tetragonal Sr2Sb2Te [I4/mmm, #139], (101) face, d_slab = 16.6 Å by DFT (r2SCAN) (remark: doubtful: the gap is so narrow that the bands may be crossed or inverted) => computed band gap 0.1 eV
orthorhombic WTi2VO8 [Cmmm, #65] by r2SCAN+D3(BJ) (remark: not the ground state) => electronic density of states near the Fermi level (within about 0.4 eV) 0.333 states/eV per atom, spin polarization near EF 57.53 %, highest spin magnetic moment among all atomic sites 1.807 μB
orthorhombic Ti3NTe [Cmcm, #63], neutral H(i) defect, simulation box of 30 atoms by HSEsol => electronic density of states near the Fermi level (within about 0.4 eV) 0.499 states/eV per atom
orthorhombic ordered In0.5Al0.5As0.5Sb0.5 [Pmmn, #59], (100) face, d_slab = 17.5 Å by hybrid DFT (HSE06) (remark: doubtful: it includes the strain energy of another functional's geometry) => surface energy σ 0.3 J m-2
cubic perovskite BaOsO3, neutral v(Os) defect, relative to the pure elements, supercell of 35 atoms by rMS-RPBEl (remark: doubtful: it includes the strain energy of another functional's geometry) => E_form -2.9 eV
hexagonal ZrPtAl [P-62m, #189] by rMGGAC => computed band gap 0.0 eV
α-gadolinium dicarbide by DFT (PBEsol) => theoretical density 7.188 g/cm^3, average nearest-neighbor distance 1.687 angstrom, average distance between Gd and its 10 nearest neighbours 2.632 angstrom [measured: density 6.9 g/cm³]
tetragonal La2RuNi3Si4 [P-4m2, #115], Fe(Ru) defect, sublattice concentration 1/4 by AM05 => electronic density of states near the Fermi level (within about 0.4 eV) 0.546 states/eV per atom
monoclinic CaMgSn2P4O16 [C2/m, #12] by DFT (PBEsol) => volume 12 Å3/atom
Hf4MnRh3 [P4/mmm], Co substituting for Rh (next to 8 Hf and 6 Rh), 1 in 12 by DFT (PBEsol) => electronic density of states near the Fermi level (within about 0.4 eV) 0.697 states/eV per atom, spin polarization near EF -0.12 %, highest spin magnetic moment among all atomic sites 0.888 μB
triclinic Cd4Hg3SeTe6 [P1, #1], neutral v(Te) defect (site 1 of 6), simulation box of 28 atoms by HSE12 => computed max. energy gap near EF 1.390 eV, computed energy of the lowest unoccupied state relative to the highest occupied state 1.390 eV
YNi2Ga [P63/mmc], neutral C interstitial, 32-atom cell, from the pure elements by DFT (r2SCAN) => E_form 0.5 eV
CsCrTe2 [C2/m] by DFT (LDA) => magnetization M 0.8 μB/atom
hexagonal Ru5Rh [P-6m2, #187], (11-20) face, d_slab = 8.1 Å by SOGGA => computed band gap 0.0 eV
MgAl2B6 [P6/mmm] by hybrid DFT (HSE06) => computed band gap 0.0 eV
monoclinic Ba4Au3 [C2/m, #12] by DFT (r2SCAN) => electronic density of states near the Fermi level (within about 0.4 eV) 0.696 states/eV per atom, Voigt–Reuss–Hill shear modulus 8.70 GPa, Hill Young's modulus EH 22.93 GPa, ν (Hill average) 0.318, longitudinal wave velocity of the polycrystalline aggregate 2.259 km s⁻¹, polycrystalline transverse sound velocity 1.167 km s⁻¹
tetragonal CaVF4 [I41md, #109], Br(F) defect (next to 1 Ca and 2 V), sublattice concentration 1/16 by PBEsol+DMFT => maximum long-time d-shell magnetic moment in the paramagnetic phase 2.976 μB, largest instantaneous d-shell magnetic moment 3.011 μB
monoclinic TaMoSe3Te [Cm, #8] by rVV10 => volume 24 Å3/atom
monoclinic ordered MgSnP0.5As1.5 [C2, #5], S(P) defect, sublattice concentration 1/4 by r2SCAN+SOC (remark: doubtful: it includes the strain energy of another functional's geometry) => substitution energy -0.2 eV
orthorhombic AgS2 [Fmmm, #69] by MS1 => electronic density of states near the Fermi level (within about 0.4 eV) 0.129 states/eV per atom
hexagonal Hf3Ir2RhAl3 [P-62m, #189], (10-10) face, d_slab = 6.2 Å by MS-PBEl (remark: doubtful: it includes the strain energy of another functional's geometry) => surface energy σ 2.3 J m-2
orthorhombic Pb2SnS3 [Imm2, #44], (100) face, d_slab = 8.3 Å by DFT (LDA) => E_vac − E_VBM 4.7 eV
monoclinic Sc2InN3 [C2/c, #15] by DFT (r2SCAN) => a-axis lattice constant 5.568 angstrom, lattice parameter b 9.658 angstrom, c-axis lattice parameter 5.592 angstrom, theoretical density 5.785 g/cm^3, average nearest-neighbor distance 2.235 angstrom, conventional unit-cell parameter β 109.6 °
monoclinic Sn3Ge4S3Te4 [Cm, #8] by hybrid DFT (HSE06) => formation enthalpy -0.2 eV per atom
hexagonal RbK5AsBi [P-6m2, #187] by hybrid DFT (HSE06) => theoretical density 2.718 g/cm^3, average nearest-neighbor distance 3.469 angstrom, a-axis lattice constant 6.131 angstrom, c-axis lattice parameter 10.60 angstrom, average distance between K and its 3 nearest neighbours 3.649 angstrom, average distance between Rb and its 3 nearest neighbours 3.540 angstrom
orthorhombic TiV3 [Cmcm, #63], (001) face, d_slab = 6.3 Å by PET-OMat-S (machine-learned potential) => surface energy σ 2.0 J m-2
monoclinic ScPdIn2 [C2/m, #12], (110) face, d_slab = 4.5 Å by HSE12 => work function Φ 4.0 eV
MnNi3Se4 [P-43m], S substituting for Se, 1 in 16 by GAM (remark: doubtful: the average over energy may be far from the value at the Fermi level itself, and can even change the other way) => electronic density of states near the Fermi level (within about 0.4 eV) 0.732 states/eV per atom
rhombohedral Na2LiTlCl6 [R3, #146], Ag(Na) defect (site 1 of 2), sublattice concentration 1/6 by DFT (PBEsol) => substitution energy 2.9 eV
orthorhombic Hf2TaMoSi2 [Pmc21, #26], (110) face, d_slab = 9.7 Å by DFT (PBEsol) => work function Φ 3.3 eV
hexagonal HfCoAl [P-62m, #189], (10-10) face, d_slab = 17.7 Å by BLYP => work function Φ 3.6 eV
orthorhombic Ag5Au3Al6 [Amm2, #38] by mBEEF (remark: doubtful: it includes the strain energy of another functional's geometry) => formation enthalpy -0.3 eV per atom